Simulation summary

[r²SCAN (CP2K, on a learned potential's structure, mesh ang: 28, transmission mesh ang: 130)] Σ5 (310) grain boundary in copper with sulfur replacing the host atom at the spacious site: specific resistance AR = 0.902 fΩ m²
[r²SCAN (our DFT code, on VASP's structure, k points: 4)] Ga substituting for Si in the film (site 1, 2 Ge and 2 Si neighbors) of the amorphous Ti0.50(Si,Ge)0.50/Si0.5Ge0.5 contact (sample 11): energy change on segregation from the bulk = -0.54 eV, change in electron barrier height (ΔΦ_B,n) = 0.096 eV
[PET-MAD (a learned potential)] a (10-12) grain boundary in Ru with C in hole 3 and S for its tight atom: segregation energy normalised per defect = -0.32 eV, excess volume per unit area = 0.947 Å
[r²SCAN (VASP, four layers)] O on the Pd(111)-supported Tc monolayer with an interlayer of Pt: O adatom adsorption energy (1/4 ML) = -3.97 eV
[LDA (VASP, on a learned potential's structure, mesh ang: 32)] Σ11(113) GB in Ir with substitutional Si at the compressed site: segregation energy normalised per defect = -0.31 eV, grain boundary energy (GBE) = 0.23 J/m²
[r²SCAN (VASP, relaxed, k points: 3, spin orbit: False)] Sb_Ge at film site 6 of the a-Ti0.50(Si,Ge)0.50/Si0.5Ge0.5 contact (wide sample 4, neighbors: 5 Ti, 1 Ge, 1 Si): energy change on segregation from the bulk = -0.78 eV, change in electron barrier height (ΔΦ_B,n) = 0.002 eV, volume change on adding the dopant = 4.81 Å^3
[HSE06 (our DFT code, on a learned potential's structure, coarse mesh)] Cu Σ11(113) grain boundary with S at interstitial site 2 and O substituted at the tight site (2-fold supercell): segregation energy normalised per defect = -0.35 eV, grain boundary energy (GBE) = -0.23 J/m²
[r²SCAN (CP2K, relaxed, arrangements: 3)] sulfur migrating along the Si(0)-Si(III)-O linkage at the interface between (111) silicon and SiO2 (model E, entry 33, 2.43 Å Si-Si bond, 131° Si-O-Si bridge angle): site energy difference (final site minus initial site) = 3.90 eV
[r²SCAN (VASP, unrelaxed, k points: 4)] B for Ge in plane 2 (site 2, with 2 Ge and 2 Si as neighbours) at a contact of amorphous Ti0.62(Si,Ge)0.38 on Si0.5Ge0.5, sample 1: energy change on segregation from the bulk = -0.08 eV, change in electron barrier height (ΔΦ_B,n) = 0.249 eV
[HSE06 with spin–orbit coupling] a-Ti0.50Si0.50/Si interface model 1 with As_Si in plane 2 (site 1, 4 Si in the first shell): energy change on segregation from the bulk = -0.77 eV, change in electron barrier height (ΔΦ_B,n) = -0.129 eV
[HSE06 (our DFT code, on a learned potential's structure, coarse mesh)] Σ3(112) GB in W with interstitial C at site 1 in a 2× supercell: segregation energy normalised per defect = -1.94 eV
[r²SCAN (our DFT code, four layers)] O/Cr(110) system at an applied strain of +3%: differential E_ad of O (θ from 1/2 to 1 ML) = -3.29 eV
[r²SCAN (VASP, free layers: 2, k points: 12, layers: 4)] atomic oxygen on the Rh monolayer supported on Ag(111): O adatom adsorption energy (1/4 ML) = -3.20 eV
[r²SCAN (VASP, unrelaxed, k points: 4, spin orbit: False)] Sb for Si in plane 4 (site 3, with 4 Si as neighbours) at a contact of amorphous Ni0.50Si0.50 on Si, sample 4: energy change on segregation from the bulk = -0.59 eV, change in electron barrier height (ΔΦ_B,n) = -1.061 eV
[CCSD(T) (PySCF, basis: cc-pV(T+d)Z)] insertion of SiH(NH2) into the H3Si–SH bond: Δ_rE = -153.78 kJ/mol
[LDA (SIESTA, on a learned potential's structure, single-ζ, mesh ang: 28, reach ang: 12, transmission mesh ang: 130)] Cu Σ5(210) GB with interstitial C (site 2) and substitutional S (large-volume site): specific resistance AR = 0.813 fΩ m²